Calculated properties

Q: What does DFT (r2SCAN) give for phosphorus at the nitrogen position (P_{N}) (site 1 of 6) in monoclinic ordered YSc₁.₅Al₀.₅N₃ in #6 (1 out of 12)?
A: The unit-cell edge length a is 5.726 Å, the unit-cell edge length b is 3.395 Å, the c lattice constant is 8.089 Å, the average distance from the impurity site to the 6 nearest atoms is 2.490 Å and the change in average atomic volume is 9.214 %.

Task: estimate the DFT (r2SCAN) result for the (110) facet of tetragonal Al5 Co4 Mn1 in #123 (d_slab = 8.0 Å).
Answer: magnetic moment per atom 0.53 μ_B/atom

Task: estimate the hybrid DFT (HSE06) result for a neutral vacant oxygen site (Va_{O}) (6-fold site) in orthorhombic O3 Sr1 Tc1 in #74 (30-atom cell, μi = μi(pure element)) (remark: doubtful: it includes the strain energy of another functional's geometry).
Answer: defect formation enthalpy ΔHf 3.99 eV

Task: estimate the TM result for cubic In2 Pd1 in #225 (remark: doubtful: it includes the strain energy of another functional's geometry).
Answer: ΔHf -0.38 eV/atom

Q: What does SevenNet-0 (machine-learned potential) give for orthorhombic Al3 F18 Gd2 La1 in #71?
A: The ΔHf is -3.79 eV/atom.

Q: What does SCAN+rVV10 give for the (101) facet of tetragonal Au1 Ge1 Zr4 in #124 (d_slab = 6.3 Å)?
A: The density of electronic states g(E) within roughly 0.2 eV on either side of the Fermi level is 1.191 states/eV per atom.

Q: What does DFT-PBEsol give for triclinic ordered In₀.₅Al₀.₅Se in #2 (remark: doubtful)?
A: The average electron effective mass is 0.27 mₑ.

Q: What does DFT (r2SCAN) give for L-Mg₂NF?
A: The optical absorption threshold at 10 per micron is 4.316 eV, the 589 nm reflectivity is 9.511 %, the n at 589 nm is 1.892, the optical extinction coefficient at a wavelength of 589 nm is 0.000, the n at 193 nm is 2.036 and the optical extinction coefficient at a wavelength of 193 nm is 0.588.

Q: What does HLE17 give for YScIr in P-62m?
A: The density of electronic states g(E) within roughly 0.2 eV on either side of the Fermi level is 1.333 states/eV per atom.

Task: estimate the DFT (r2SCAN) result for zinc at the silver position (Zn_{Ag}) in cubic Ag3 As1 O4 in #218 (1 out of 12).
Answer: density of electronic states g(E) within roughly 0.4 eV on either side of the Fermi level 0.052 states/eV per atom

Q: What does DFT-PBEsol give for Cd8ZrTi3O16 in P2?
A: The average electron effective mass is 0.38 mₑ.

Task: estimate the DFT-PBEsol result for Fe5Pt4Ni in Pmmm.
Answer: density of electronic states g(E) within roughly 0.4 eV on either side of the Fermi level 0.798 states/eV per atom, near-EF spin polarization -30.28 % and max. atomic spin moment ms 2.878 μB

Q: What does DFT (r2SCAN) give for tetragonal Mn1 Ni5 Se8 in #119 (remark: doubtful)?
A: The density of electronic states g(E) within roughly 0.4 eV on either side of the Fermi level is 0.485 states/eV per atom, the near-EF spin polarization is -47.43 % and the max. atomic spin moment ms is 3.875 μB.

Q: What does hybrid DFT (HSE06) give for Ta substituting for Y (12-fold site) in Y4RuIr in C2/c (1 in 16)?
A: The density of electronic states g(E) within roughly 0.4 eV on either side of the Fermi level is 0.644 states/eV per atom.

Task: estimate the HSE12s+SOC result for In6BiSb2Se3 in C2/m.
Answer: volume per atom 26.8 A^3/atom

Q: What does DFT (r2SCAN) give for scandium at the titanium position (Sc_{Ti}) (site 1 of 2) in orthorhombic C3 Mo1 Ti2 in #62 (1 out of 16)?
A: The unit-cell edge length a is 6.144 Å, the unit-cell edge length b is 4.336 Å, the c lattice constant is 9.214 Å, the average distance from the impurity site to the 6 nearest atoms is 2.222 Å and the change in average atomic volume is 0.798 %.